Computed values

At the r²SCAN level, orthorhombic Ta2O2N [C2221, No. 20] shows an atomic volume of 11.6 Å³/atom. According to r²SCAN, La3CuO5 [P1] has a density ρ of 5.82 g/cm³, a ΔE vs. competing phases of 82 meV per atom and an energy of cohesion of 6.41 eV/atom. According to r²SCAN, the (011) surface of orthorhombic AlCo2Mn5 [Pmn21, No. 31] has a γ_surf of 1.88 J m-2. At the r²SCAN+rVV10 level, Ni2TeS2 [P-1] shows a largest atomic magnetic moment of 0.32 μ_B, a net magnetization of 0.01 T and a magnitude of the spin polarization at the Fermi level of 22 %. At the r²SCAN level, orthorhombic BeMg2O3 [Pnma, No. 62] shows an atomic volume of 8.8 Å³/atom. According to r²SCAN, tetragonal Fe5B2P [I4/mcm, No. 140] has a magnetisation μ_0M computed with the r²SCAN functional of 1.66 T and a theoretical maximum BH product from self-consistent r2SCAN calculations of 283 kJ/m³. At the r²SCAN+D4 level, tetragonal V2OS2 [I4/mmm, No. 139] shows an atomic volume of 16.5 Å³/atom. At the r²SCAN level, monoclinic GaInMn6Zr2Hf2 [P2, No. 3] shows a density ρ of 8.44 g/cm³, a ΔE vs. competing phases of 31 meV per atom, an energy of cohesion of 4.32 eV/atom and a DOS(E_F) of 0.60 per eV per atom. According to PBEsol, tetragonal Cr2YSi2C [P4/mmm, No. 123] has an E_form of -0.54 eV/atom. At the r²SCAN level, triclinic V3SrNSe4 [P-1, No. 2] shows an E_form of -1.30 eV/atom. According to r²SCANh, tetragonal ScFe2SrAsO3 [I4mm, No. 107] has a magnetic moment of 0.00 μ_B/atom. At the r²SCAN level, tetragonal Cr5B4 [P-4m2, No. 115] shows a density ρ of 6.42 g/cm³, a ΔE vs. competing phases of 46 meV per atom, an energy of cohesion of 5.02 eV/atom and a DOS(E_F) of 0.54 per eV per atom. At the r²SCAN+rVV10 level, monoclinic Zr2CO2 [P21/m, No. 11] shows an atomic volume of 12.2 Å³/atom. At the r²SCAN level, LuFeAl2 [Cmcm] shows a shear elastic modulus of 55 GPa and a Young modulus of 137 GPa. At the r²SCAN level, trigonal Ni3Nb2P4 [P-3m1, No. 164] shows a density ρ of 6.46 g/cm³, a ΔE vs. competing phases of 30 meV per atom, an energy of cohesion of 5.24 eV/atom and a DOS(E_F) of 0.58 per eV per atom. At the HSE06 with independent particles, at 589 nm level, rhombohedral RhN3O9 [R-3c, No. 167] (wavelength: 589) shows a sub-direct-gap refractive index at 589 nm calculated with the HSE06 hybrid functional of 1.72 and a birefringence Δn at 589 nm from the HSE06 band structure (for a photon energy below the direct gap) of 0.252. According to r²SCAN+rVV10, Au5Ge2As3 [I4/mmm] has an atomic volume of 19.1 Å³/atom. At the r²SCAN+U level, rhombohedral Na9Fe4Mo5O28P [R3m, No. 160] shows a largest atomic magnetic moment of 3.81 μ_B and an energy by which FM order is favored over the best competing order of -208 meV per magnetic atom. According to r²SCAN+rVV10, the (001) surface of tetragonal Mn2Zn4Ba2As2Te5 [I-4m2, No. 119] has a γ_surf of 0.74 J m-2. At the r²SCAN+rVV10 level, CdMn3Se4 [Pmma] shows a density ρ of 6.02 g/cm³, a ΔE vs. competing phases of 42 meV per atom and an energy of cohesion of 3.65 eV/atom. According to r²SCAN, Mg8NiIn2 [Immm] has an atomic volume of 21.0 Å³/atom. At the derived from the RPA on the spins' coupling (on r²SCAN+U's orbitals) level, α-CrF4 shows an energy gain of the best antiparallel spin arrangement over parallel alignment in the random phase approximation of 14 meV per magnetic atom. At the r²SCAN level, Pd3Te [I-4] shows an atomic volume of 17.4 Å³/atom. At the r²SCAN level, In2MoO3 [P3] shows an E_form of -1.53 eV/atom.